Simulation summary

Task: estimate the LDA result for a 2D sheet of MoS2Te2W (under an in-plane biaxial strain of +2%).
Answer: ionization potential (IP) 5.39 eV

Task: estimate the PBEsol result for a 2D sheet of CdCl4Mg.
Answer: ionization potential (IP) 7.89 eV

Q: What does r2SCAN give for a 2D sheet of Mo2SeTe3 (-1% uniaxial strain along the shortest lattice vector) (remark: doubtful)?
A: The ionization potential (IP) is 5.26 eV.

Q: What does PBE give for a 2D sheet of gallium telluride?
A: The ionization potential (IP) is 5.25 eV.

Task: estimate the HSE06@PBE result for a 2D sheet of Mo3O12W (under an in-plane biaxial strain of +1%) (remark: doubtful).
Answer: ionization potential (IP) 9.78 eV

Q: What does PW91 give for a 2D sheet of Mo4SSe7 (remark: doubtful)?
A: The ionization potential (IP) is 5.33 eV.

Task: estimate the LDA result for a 2D sheet of PtS2Se2Sn (+2% in-plane uniaxial strain perpendicular to the shortest lattice vector, other dimensions fixed) (remark: doubtful).
Answer: ionization potential (IP) 5.64 eV

Task: estimate the PBE result for a sheet of ZrSn3S8 (+1.5% uniaxial strain in its plane, at right angles to a shortest lattice vector).
Answer: ionization potential (IP) 6.61 eV

Q: What does PBE0@PBE give for a 2D sheet of Al2SeTe (remark: doubtful)?
A: The ionization potential (IP) is 6.11 eV.

Q: What does PBE give for a 2D sheet of AsBiSTe2 (lattice fixed to that of BiSbSTe2) (remark: doubtful)?
A: The ionization potential (IP) is 5.40 eV.

Task: estimate the PBEsol result for a 2D sheet of CdO6Pb5 (+1% in-plane uniaxial strain perpendicular to the shortest lattice vector, other dimensions fixed).
Answer: ionization potential (IP) 4.55 eV

Task: estimate the LDA result for a 2D sheet of GaInSSe.
Answer: ionization potential (IP) 5.92 eV

Q: What does PBE+D3(BJ) give for a 2D sheet of BiInSb2Te6 (under an in-plane biaxial strain of -1.2%) (remark: doubtful)?
A: The ionization potential (IP) is 4.78 eV.

Q: What does PBE give for a 2D sheet of GaInS2 (remark: doubtful)?
A: The ionization potential (IP) is 6.08 eV.

Task: estimate the r²SCAN+rVV10 result for a sheet of HfZrSn2Se8 (on the lattice of HfZrSn2S8).
Answer: ionization potential (IP) 5.78 eV

Q: What does HSE06@PBE give for a 2D sheet of molybdenum diselenide (lattice fixed to that of MoS2)?
A: The ionization potential (IP) is 5.27 eV.

Task: estimate the PBE+D3 result for a sheet of BiPN2F2.
Answer: ionization potential (IP) 5.28 eV

Q: What does r2SCAN give for a 2D sheet of vanadium disulfide (lattice fixed to that of NbS2)?
A: The ionization potential (IP) is 6.33 eV.

Task: estimate the PBE result for a 2D sheet of gallium selenide (under an in-plane biaxial strain of -0.8%).
Answer: ionization potential (IP) 5.84 eV

Task: estimate the optB86b-vdW result for a 2D sheet of MoTe4W (under an in-plane biaxial strain of +2%).
Answer: ionization potential (IP) 5.04 eV

Q: What does PBE give for a 2D sheet of BiS3Sb?
A: The ionization potential (IP) is 6.00 eV.

Task: estimate the HSE06 result for a 2D sheet of Hf2S3Se3Ti (under an in-plane biaxial strain of +3%) (remark: doubtful).
Answer: ionization potential (IP) 6.44 eV

Q: What does HSEsol give for a sheet of CrCl3?
A: The ionization potential (IP) is 8.34 eV.

Task: estimate the LDA result for a 2D sheet of Ga4SSeTe2 (under an in-plane biaxial strain of -1.2%) (remark: doubtful).
Answer: ionization potential (IP) 5.51 eV